Computed values

Ca₂Pd₄CuGa₃ in P4̄m2, No. 115 was studied in r²SCAN, where its ω_p equals 4.66 eV, its root-mean-square Fermi velocity equals 6.50 ×10⁵ m/s, its product of resistivity and mean free path equals 15.3 ×10⁻¹⁶ Ω m², its minimum plasma frequency equals 4.64 eV, its ω_p,max equals 4.70 eV and its ρλ product along the best axis equals 14.7 ×10⁻¹⁶ Ω m².
Within r²SCAN, In4Sn3O12 in P1 is found to have a VB1–VB2 splitting of 0.02 eV.